Simulation summary

formula & case & method & remark & result \\
\hline
adlayer of atomic O on Si-terminated IrSi(011) (axes b < a < c) & surface cell area 1.57 nm² & rev-vdW-DF2 & not checked against measurements; lies above a mixture of thinner and denser layers in rev-vdW-DF2 & integral formation energy per adsorbate at 2.5 nm⁻², referred to gaseous O$_2$ -2.27 eV \\
N-terminated (10$\bar{1}$1) surface of ε-phase TaN with a layer of adsorbed Cl atoms & surface cell area 1.12 nm² & optB88-vdW//rev-vdW-DF2 & not checked against measurements; the surface itself rearranges; at best metastable in rev-vdW-DF2; a forced packing, past saturation & integral formation energy per adsorbate at 14.3 nm⁻², referred to gaseous Cl$_2$ -1.41 eV \\
SiH/PtSi(011), Si-terminated (axes b < a < c) & surface cell area 1.58 nm² & r2SCAN+rVV10//rev-vdW-DF2 & not checked against measurements; the surface itself rearranges; a forced packing, past saturation & adsorbate formation energy averaged over the layer, 12.7 nm⁻², with chemical potentials set by SiH$_4$(g) and H$_2$(g) -0.04 eV \\
layer of CHC adsorbed on the molybdenum/silicon-terminated (110) face of tetragonal-phase MoSi$_2$ & surface cell area 1.25 nm² & rev-vdW-DF2 & not checked against measurements & adsorbate formation energy averaged over the layer, 0.8 nm⁻², with chemical potentials set by CH$_4$(g) and H$_2$(g) 2.66 eV; adsorbate formation energy averaged over the layer, 3.2 nm⁻², with chemical potentials set by CH$_4$(g) and H$_2$(g) 2.92 eV \\